Calculated properties

When an O atom (neighbours Ga at 1.89 Å (which has 5 O), Ga at 1.89 Å (3 O), Ga at 1.92 Å (6 O); 2.79 Å from the defect) at interstitial H (charge -1; as H on metal; nearest metals Ga at 1.6 Å, Ga at 2.4 Å, Ga at 2.6 Å, Ga at 2.9 Å and Ga at 2.9 Å) in am-Ga2O3 is calculated with LAK on r²SCAN geometries (remark: such values missed their lab check; a learned potential made the glass; the structure isn't a minimum in HSE06; usually not the lowest form at this charge), the quadrupole coupling C_Q of ¹⁷O is 5.14 MHz and the field-gradient asymmetry η is 0.54.
We ran rev-vdW-DF2 on CCHCHCHCC adsorbed on Si/Ti-terminated C54-TiSi2(131) (axes a < b < c) and found that its net Bader charge on the adsorbate is -3.94 e, its work function change on adsorption (one adsorbate per 1.11 nm²) is -0.09 eV and its highest harmonic wavenumber of the adsorbate is 3081 cm-1.
When an O atom (bonded to 2 In, 1 Ga and 1 Zn; 3.82 Å from the defect) at an O vacancy holding one H (charge +1; as H on metal; the missing O was bonded to 1 In and 2 Ga; nearest metals Ga at 1.8 Å, In at 2.2 Å, Ga at 2.9 Å, Ga at 3.4 Å and Ga at 3.6 Å) in amorphous phase of In-Ga-Zn-O with 2:3:1 cation stoichiometry is calculated with DFT-r2SCAN (remark: such values missed their lab check; a learned potential made the glass; includes a lasting rearrangement of the glass), the quadrupole coupling C_Q of ¹⁷O is 1.70 MHz and the field-gradient asymmetry η is 0.51.
When 4H-SiC:Ge (P63mc, [Ge] = 3.0×10²¹ cm⁻³, 6.25% of C sites) (neutral dopants periodically arranged on hexagonal sites (4 Si neighbors, symmetry 3m), undoped lattice constants from r2SCAN, SOC omitted) is calculated with DFT-r2SCAN (remark: not checked against measurements; another form is close in energy, and other methods may prefer it; the valence band edge is ill-defined), the calculated mean energy of the lowest impurity band in the gap (above the valence band edge) is 0.18 eV, the calculated bottom of the lowest impurity band in the gap (above the valence band edge) is -0.23 eV, the calculated top of the lowest impurity band in the gap (above the valence band edge) is 1.51 eV, the filling of the lowest impurity band in the gap is 100 %, the share on Ge of the lowest impurity band in the gap is 29 % and the share on Ge's neighbors of the lowest impurity band in the gap is 22 %.
When Al_Pd-V_Pd pair in Pd-Al compound Pd2Al3 [P-3m1, No. 164] is calculated with r²SCAN + transition-state theory with r²SCAN vibrations (remark: this method missed its lab check on diffusion in compounds; a lower path may exist), the log10 of the defect's own diffusion coefficient in cm²/s at 300 °C (in the basal plane) is -19.3.
When the reaction P=O + H2O → P(OH)-OH of one molecule with one P=O bond in borophosphosilicate glass with a 3:2:14 molar ratio of boron to phosphorus to silicon (model composition Si28B6P4O75) (at one 1.45 Å bond picked as typical, with the attacked P bonded to O at 1.45, O at 1.57, O at 1.57 and O at 1.58 Å, and the double bond's O to P at 1.45 Å, the 2nd of 2 such) is calculated with rev-vdW-DF2 on r²SCAN+rVV10 geometries (remark: barely checked against measurements; the glass is a bond-switching model; probably about 0.2 eV too low, to judge by coupled cluster on molecules), the transition-state energy (relative to the free gas and the empty glass) is 0.87 eV and the activation barrier (from the molecule's lowest state beside the bond) is 1.58 eV.
We ran DFT-r2SCAN on W on Al's site at the antiphase boundary on (110) in NiAl [Pm-3m] (with a shift of 1/2[1-11], after sliding sideways from the ideal structure) (remark: not checked against measurements) and found that its segregation energy (on the site nearest the fault plane, negative if bound) is -0.283 eV.
When the reaction O-H* + MoO2Cl2 → O-MoO2Cl* + HCl at a full inhibitor layer of methanesulfonic acid (bound by MeSO3H + OH* → CH3SO3* + H2O; 3.4 per nm²), less one molecule per cell, on amorphous SiO2 film surface with an areal OH density of 4.1/nm² (1.45 nm² supercell, gas pressure 10 Pa) is calculated with transition-state theory on HSE06-D3(BJ)//r²SCAN+rVV10 (remark: not checked against measurements; one patch of a glass that a learned potential made; the slab has a lower form; with estimated vibrations), the Arrhenius activation energy of the reaction from the adsorbed state (400 °C) is 0.97 eV, the log10 of the rate constant of the reaction from the adsorbed state in s⁻¹ (400 °C) is 4.3, the log10 of the reverse rate constant in s⁻¹ (400 °C) is 12.7 and the log10 of the reaction probability per collision (400 °C) is -7.0.